{"formula": "surface reaction CH3CCCCH_ads → CH2CCCCH_ads + H_ads on single-crystal Mo(110)", "xc": "rev-vdW-DF2", "remark": "this method missed its lab check", "energy barrier for the surface reaction from the adsorbed initial state [eV]": 0.62, "TS energy vs. gas-phase reactant [eV]": -5.02}